InGa<sub>2</sub>AsSb<sub>2</sub> (No. 119) by DFT-PBE => computed gap between the highest occupied and lowest unoccupied levels 0.000 eV
ordered Si<sub>0.5</sub>Ge<sub>0.5</sub> (No. 51), V<sub>Si</sub><sup>×</sup> center, 32 atoms/cell by SCAN => computed gap between the highest occupied and lowest unoccupied levels 0.000 eV
GaAl7P8 (R3m), neutral P vacancy (site 8 of 8), 48-atom cell by RPBE+D3 => computed gap between the highest occupied and lowest unoccupied levels 0.000 eV
In<sub>2</sub>Ga<sub>2</sub>P<sub>3</sub>As (No. 160), V<sub>Ga</sub><sup>×</sup> center (next to 4 P), 32 atoms/cell by DFT-PBEsol => computed gap between the highest occupied and lowest unoccupied levels 0.000 eV
In<sub>2</sub>Ga<sub>2</sub>SSe<sub>3</sub> (No. 156), at a (0001) biaxial strain of +1%, indices referred to the ordered structure's axes by DFT (LDA) => computed gap between the highest occupied and lowest unoccupied levels 0.156 eV
Cu<sub>2</sub>In<sub>2</sub>S<sub>3</sub>Se (No. 5), Se<sub>S</sub><sup>×</sup> center (site 1 of 2), 32 atoms/cell by DFT-PBEsol => computed gap between the highest occupied and lowest unoccupied levels 0.000 eV
AlN (aluminium nitride), N<sub>i</sub><sup>×</sup> center, 36 atoms/cell by mBJ => computed gap between the highest occupied and lowest unoccupied levels 1.836 eV
ordered Mo<sub>0.5</sub>W<sub>0.5</sub>Se<sub>2</sub> (No. 187), V<sub>Se</sub><sup>×</sup> center (next to 3 W), 24 atoms/cell by GFN1-xTB (tight binding) => computed gap between the highest occupied and lowest unoccupied levels 0.180 eV